Calculations on tetraarsenic tetraselenide [P2<sub>1</sub>/c, No. 14] with r2SCAN meta-GGA yield a shear modulus G of 5 GPa and an elastic modulus (E) of 12 GPa. As measured, As4Se4 (amorphous) has a Young's modulus of 12.96 GPa.
Calculations on a (311)-oriented surface of Sb<sub>5</sub>Se<sub>8</sub> [F-43m, No. 216] with r2SCAN meta-GGA yield a surface formation energy of 0.10 J/m².